{"compound": "reaction Ru(acac)2(CO)2* + H* → Ru(acac)(CO)2* + Hacac* on Al-terminated RuAl(100)", "system": "Hacac: acetylacetone (enol), acac: acetylacetonate", "method": "harmonic transition-state theory on rev-vdW-DF2", "remark": "this method missed its lab check on barriers; the barrier may be too low, as DFT didn't follow the whole path; the barrier may be far too high, as the path may not begin at the reactant's lowest pose; only an estimate, as no saddle converged", "lg(kf/s⁻¹) at 200 °C, site-normalised, unit coverages": 3.0, "lg(kf/s⁻¹) at 300 °C, site-normalised, unit coverages": 5.3, "lg(kf/s⁻¹) at 400 °C, site-normalised, unit coverages": 6.9, "log10 of the site-normalized backward rate constant in s⁻¹ at unit coverages, 300 °C": -12.1}
{"compound": "the gas-phase dissociative ionization e⁻ + LaCl2(NHMe) → LaCl(NHMe) + Cl⁺ + 2 e⁻", "method": "ωB97M-V//ωB97X-D3(BJ)", "remark": "not checked against measurements", "thermodynamic threshold energy at 0 K [eV]": 18.49}
{"compound": "monoclinic gallium oxide", "system": "C at the O position, threefold (two tetrahedral Ga neighbors) O site, charge +4, C relaxed off the site, like an interstitial beside a vacancy, no free-carrier scattering, 1e20 defects/cm³, axes b < c < a", "method": "HSE06 (partly with r²SCAN force constants) + T-matrix and Boltzmann transport", "remark": "the same calculation in r2SCAN missed its lab check on dopants that give free carriers; the defect's scattering is probably a little low; rough, as an atom is too loosely held to be harmonic", "lattice thermal conductivity along the a axis at room temperature [W m-1 K-1]": 5.28, "lattice contribution to the thermal conductivity along [010] at room temperature [W m-1 K-1]": 9.43, "κ_lat normal to the ab plane at room temperature [W m-1 K-1]": 8.62}
{"compound": "the aqueous cleavage of the Si-O bond of Si(OSi(OH)3)2F-OSi(OH)3 (a cluster model of SiO2) by water", "system": "3 further explicit waters, in pure water, associative path", "method": "ωB97M-V/SMD//B3LYP-D4", "remark": "this method missed its lab check", "electronic energy of the adduct (third intermediate) referenced to the infinitely separated reactants [kJ mol⁻¹]": -13.2, "electronic energy of the fourth transition structure (breaking of the Si–O bond) measured from the reactants at infinite separation [kJ mol⁻¹]": -12.6, "electronic energy of the product complex relative to the isolated reactants [kJ mol⁻¹]": -44.1}